Computed values

According to HSE06, monoclinic CaMgV<sub>2</sub>O<sub>7</sub> (C2, no. 5) has a bulk elastic modulus of 87 GPa. At the r²SCAN+SOC level, GaCoF6 (R-3) shows a net magnetic moment μ of 0.5 μ_B/atom. At the PBEsol+DMFT level, cubic TiAl<sub>7</sub> (Fm-3m, no. 225) shows a maximum dynamically screened moment of a d shell in the paramagnetic state of 0.253 μ_B, a largest instantaneous d-shell moment m<sub>inst</sub> of 1.706 μ_B and a quasi-particle mass in units of the bare band mass of 1.097. According to PET-OMat-S (machine-learned potential), rhombohedral Hf<sub>2</sub>MnCo<sub>3</sub> (R-3m, no. 166) (-1.5% biaxial (0001) strain at constant perpendicular cell length) has a strain energy E<sub>s</sub> of 7.781 meV atom⁻¹ and an average in-plane normal stress (+ tensile, − compressive) of -6.333 GPa. According to optPBE-vdW, tetragonal Fe<sub>2</sub>Ni<sub>9</sub>As (P4/mmm, no. 123) has an enthalpy of formation of -0.1 eV/atom. According to r2SCAN, LaFeIrSi2 (C2) has a V/N of 17 Å³ per atom. At the PBEsol level, rhombohedral ordered Hg<sub>0.4</sub>Zn<sub>0.6</sub>Te (R3m, no. 160) shows an enthalpy of formation of -0.3 eV/atom. According to r2SCAN, tetragonal VMn<sub>2</sub> (I4/mmm, no. 139) has an a-axis lattice constant of 2.827 Å, a lattice constant c of 8.480 Å, a crystallographic density D<sub>x</sub> of 7.882 g/cm3 and a mean nearest-neighbour distance of 2.442 Å. According to LDA, cubic VCo<sub>2</sub>Si (Fm-3m, no. 225) has a DOS near E<sub>F</sub> (about ±0.2 eV) of 1.271 states/eV per atom, an avg. Fermi velocity v<sub>F</sub> of 1.814 10⁵ m/s, a spin polarization near E<sub>F</sub> of -20.49 % and a highest spin moment of any atom of 0.715 μ_B. At the SevenNet-0 (machine-learned potential) level, cubic SrPbGe<sub>2</sub>O<sub>6</sub> (Fm-3m, no. 225) (uniaxial strain ε = -0.75% along [111]) shows a strain energy E<sub>s</sub> of 0.594 meV atom⁻¹ and an applied uniaxial stress (σ > 0 for tension) of -2.181 GPa. At the PBEsol level, tetragonal Pd<sub>7</sub>PbP<sub>2</sub> (I4/mmm, no. 139) shows a V/N of 16 Å³ per atom. At the WC level, Pt2Ni (Immm) (no spin) shows a DOS near E<sub>F</sub> (about ±0.4 eV) of 1.817 states/eV per atom. At the LDA level, alpha-dimanganese trioxide (Ia-3, no. 206) shows a net magnetic moment μ of 1.4 μ_B/atom. According to r²SCAN+rVV10, monoclinic Bi<sub>3</sub>AsS<sub>3</sub>Te<sub>3</sub> (Pm, no. 6) has a V/N of 29 Å³ per atom. According to r2SCAN, tetragonal TiZrBi (P4/nmm, no. 129) has a DOS near E<sub>F</sub> (about ±0.2 eV) of 1.292 states/eV per atom. According to SevenNet-l3i5 (machine-learned potential), tetragonal TiIr<sub>2</sub> (I4<sub>1</sub>/amd, no. 141) has a bulk elastic modulus of 258 GPa.